{"compound": "amorphous InGaZnO4 slab bearing 6.9 OH per square nanometer of surface", "system": "band of the O-H stretch of weakly hydrogen-bonded OH bonded to two Zn (one mode per cell) at the reacting site before the step O-HfCl3* + H2O → O-HfCl2(OH)* + HCl (earlier: HfCl4 binds at O-H and loses Cl as HCl), 1.2 nm² supercell", "method": "r2SCAN+rVV10", "remark": "one small patch, and a learned potential made the glass; other bonds also changed, which the equation doesn't show", "average interatomic distance in the bonds that stretch [angstrom]": 0.967, "longitudinal Cartesian force constant between the bonded atoms [eV/Å²]": 47.7, "hydrogen-to-chlorine distance in the hydrogen bond [angstrom]": 2.58}
{"compound": "α-cristobalite SiO2(101) with a single-silanol density of 4.9 nm⁻²", "system": "band of the O-H stretch of OH bonded to Zr (the highest in wavenumber of 3 such; one mode per cell) at the reacting site before the step Zr-O-H* + HfCl4 → Zr-O-HfCl3* + HCl (earlier: ZrCl4 binds at O-H and loses Cl as HCl, then H2O replaces the grafted group's Cl with OH, releasing HCl (three times)), 1.6 nm² supercell", "method": "DFT (PBEsol)", "average interatomic distance in the bonds that stretch [angstrom]": 0.965}
{"compound": "adsorbate-free β-Si3N4(0001) surface", "system": "band of the antisymmetric C-H stretch of CH3 bonded to N (the 2nd highest in wavenumber of 3 such; one mode per cell) at the reacting site after the step SiMe3(NMe2) → SiMe3* + NMe2*, 1.5 nm² supercell", "method": "DFT (PBEsol)", "remark": "the product may have lower forms", "average interatomic distance in the bonds that stretch [angstrom]": 1.106}
{"compound": "bare Ge(100), with buckled dimers (p(2×2))", "system": "band of the C-H stretch of CH3 bonded to N (the lower in wavenumber of 2 such; one mode per cell) at the reacting site after the step Hf(NEtMe)4 → Hf(NEtMe)3* + NEtMe*, 1.3 nm² cell", "method": "rev-vdW-DF2", "remark": "the product may have lower forms", "average interatomic distance in the bonds that stretch [angstrom]": 1.114}
{"compound": "hydroxylated monoclinic HfO2(-111) with terminal and bridging OH densities of 2.3 and 2.3 nm⁻² respectively", "system": "band of the O-H stretch of weakly hydrogen-bonded OH bonded to two Hf (one mode per cell) at the reacting site after the step O-H* + SiH3(NSi2H6) → O-SiH3* + disilazane, 1.3 nm² supercell", "method": "rev-vdW-DF2", "remark": "the product may have lower forms", "average interatomic distance in the bonds that stretch [angstrom]": 0.986}
{"compound": "bare Rh(111) surface", "system": "band of the antisymmetric Rh-N stretch of NH bonded to N and two Rh (one mode per cell) at the reacting site after the step N2H4 → NHNH2* + H* (N2H4 dissociates at a bond to H), 1.0 nm² supercell", "method": "DFT (PBEsol)", "remark": "the product may have lower forms", "average interatomic distance in the bonds that stretch [angstrom]": 2.051}
{"compound": "hydroxylated α-Al2O3(0001), with 15.3 bridging OH per nm²", "system": "band of the O-H stretch of weakly hydrogen-bonded OH bonded to two Al (the highest in wavenumber of 3 such; 2 modes per cell) at the reacting site after the step Ru(dmbd)(CO)3 → Ru(dmbd)(CO)2* + CO (dmbd = 2,3-dimethylbutadiene), 1.4 nm² cell", "method": "r2SCAN+rVV10", "remark": "the product may have lower forms", "average interatomic distance in the bonds that stretch [angstrom]": 0.957, "longitudinal Cartesian force constant between the bonded atoms [eV/Å²]": 50.8, "hydrogen-to-carbon distance in the hydrogen bond [angstrom]": 2.50}
{"compound": "bare Ru(0001)", "system": "band of the Mo-F stretch of F bonded to Mo and Ru (mixed with the skeletal bend at Mo bonded to five F and three Ru; skeletal bend at Ru bonded to F and 9 Ru; the lower in wavenumber of 2 such; one mode per cell) at the reacting site after the step MoF6 → MoF5* + F*, 1.0 nm² cell", "method": "r2SCAN+rVV10", "remark": "the product may have lower forms", "average interatomic distance in the bonds that stretch [angstrom]": 2.108, "longitudinal Cartesian force constant between the bonded atoms [eV/Å²]": 3.6, "contribution of the assigned motion to the band [%]": 41}
{"compound": "Si(100)-(2×1), with one H on each dimer atom", "system": "band of the antisymmetric C-H stretch of CH3 bonded to O (4 modes per cell) at the reacting site after the step Si-H* + SiPh(OMe)3 → Si-SiPh(OMe)2* + MeOH, 1.2 nm² cell", "method": "DFT (PBEsol)", "remark": "the product may have lower forms", "average interatomic distance in the bonds that stretch [angstrom]": 1.105}